1. WMo (P4/nmm), (100) surface, 6.7 Å film: hybrid DFT (HSE06) (remark: doubtful: it includes the strain energy of another functional's geometry) surface energy σ 3.6 J m⁻²
2. orthorhombic Hg3SeTe2 (010) surface (Imm2), 20.3 Å thick film: Stillinger-Weber (force field) surface energy σ 0.4 J m⁻²